Computed values

(2×1) oxygen-covered Mo(110) surface (½ ML in threefold sites), full inhibitor layer of butanethiol (bound by BuSH → C4H9S* + ½ H2), 1.82 nm² supercell, coverage of 5.0 molecules/nm² by r2SCAN+rVV10 (remark: this method missed its lab check on layers' densities and losses) => mean energy of reaction per molecule -1.79 eV, energy change on re-adsorption of the most loosely bound inhibitor molecule -1.50 eV
4H-SiC, point defect Co_Si, 4H polytype, charge -1, spin 2, on the hexagonal site of Si, about Cs symmetry, nucleus: Co with 4 C at 1.98 to 2.00 Å, part of the defect and with the most spin by r2SCAN on HSE06 geometries (remark: the ground state is unsure) => net spin within the atom's Voronoi cell 2.660 electrons
reaction Ti(cyclo[CCHCHCHCH])* → Ti* + cyclo[CCHCHCHCH]* on Si-terminated C54-TiSi2(111) by rev-vdW-DF2 => Ti–C distance in the transition state, breaking bond 3.35 Å, ν‡ (magnitude of the imaginary frequency, fixed slab) 29 cm-1, net adsorbate charge at the transition state from Bader analysis -0.03 e, zero-point vibrational energy correction to the forward reaction barrier -0.07 eV
the reaction Al(C2H5)3* → Al(C2H5)2* + C2H5* on Al-terminated θ-CuAl2(001) precovered with 1.1 acac per nm², 1.83 nm² cell, acac: acetylacetonate by rev-vdW-DF2 (remark: this method missed its lab check on clean surfaces' barriers; the surface itself rearranges; it may split as it lands) => Ea from the adsorbed reactant 0.28 eV
ligand substitution [Mn(H2O)6]²⁺ + H2PO4⁻ ⇄ [Mn(H2PO4)(H2O)5]⁺ + H2O in aqueous medium, ligand, in any protonation state: phosphate by r2SCAN-D4/SMD//B3LYP-D4 with 12 explicit outer waters (remark: the same calculation in ωB97M-V/SMD missed its lab check; the method's mean absolute error on like measurements is 1.9 log units) => log10 of the association constant at 25 °C 2.3
EuGe2-type BaSi2, r2SCAN-relaxed structure by r2SCAN + Boltzmann transport with a constant mean free path (remark: this method missed its lab check; the bands' parts of the mean Hall coefficient nearly cancel, so unequal scattering could change even its sign) => nH(295 K) from the magnitude of the mean Hall coefficient 5.26 ×10²² cm⁻³, Hall mobility per nanometre of carrier mean free path (T = 295 K) 0.423 cm² V⁻¹ s⁻¹
gas-phase dissociative ionization e⁻ + SeH(NHMe) → SeH⁺ + NHMe + 2 e⁻ by r2SCAN-D4//ωB97X-D3(BJ) (remark: not checked against measurements) => 0 K thermochemical threshold energy 11.83 eV
reaction SiCH3* → CH3* + Si* on Si-terminated CoSi2(111) precovered with 16.1 Si per nm², surface cell area 1.12 nm² by optB88-vdW//rev-vdW-DF2 (remark: not checked against measurements) => reaction energy for separately adsorbed reactants and products -0.29 eV